crystal, space group, system, method, result
ordered Zr₀.₅Ti₀.₅Te₂, "P2/m, #10", "Li dopant on a Ti site, 1 in 4", rVV10, density of states within about 0.4 eV of the Fermi level 0.460 states/eV per atom
orthorhombic lanthanum cuprate, -, "Ir dopant on a Cu site, 1 in 4", PBEsol, density of states within about 0.4 eV of the Fermi level 0.134 states/eV per atom
Ti₅Hf₂C₂N₅, "P1̄, #2", "S dopant on a N site (next to 6 Ti), 1 in 10", HSE06, density of states within about 0.4 eV of the Fermi level 0.255 states/eV per atom
Ca3Ga2Ge4, C2/m, "In substituting for Ge (next to 1 Ga and 2 Ge), 1 in 12", PBEsol, density of states within about 0.4 eV of the Fermi level 0.256 states/eV per atom
Ta₃B₂, "P4/mbm, #127", "Cl dopant on a B site, 1 in 12", HSE06, density of states within about 0.4 eV of the Fermi level 0.197 states/eV per atom
Nb₃S₄, "P6₃/m, #176", "Ni dopant on a Nb site, 1 in 12", PBEsol, density of states within about 0.4 eV of the Fermi level 0.410 states/eV per atom
Fe₄NiGa₂, "R3̄m, #166", -, r2SCAN, density of states within about 0.4 eV of the Fermi level 0.552 states/eV per atom; spin polarisation near the Fermi level -29.99 %; largest spin moment on one atom 2.675 μB
Nb₅Se₄, "I4/m, #87", "Sn dopant on a Nb site (12-fold site), 1 in 15", MS-B86bl, density of states within about 0.4 eV of the Fermi level 0.579 states/eV per atom
Mg₂Rh₅GaB₂, "P4/mbm, #127", "Cd dopant on a Ga site, 1 in 4", LDA (VWN), density of states within about 0.4 eV of the Fermi level 0.314 states/eV per atom
Zr₃NbTe₈, "R3̄m, #166", "Sb dopant on a Nb site, 1 in 4", r2SCAN, density of states within about 0.4 eV of the Fermi level 0.396 states/eV per atom
Au₁₂AgZn₃, "P4/mmm, #123", -, r2SCAN, density of states within about 0.4 eV of the Fermi level 0.276 states/eV per atom
CoPt3Ni4, P4/mmm, "Mn substituting for Pt (site 2 of 2), 16.7% Mn", rVV10, density of states within about 0.4 eV of the Fermi level 1.308 states/eV per atom; spin polarisation near the Fermi level -39.01 %; net spin moment of the cell 13.76 μB; largest spin moment on one atom 3.444 μB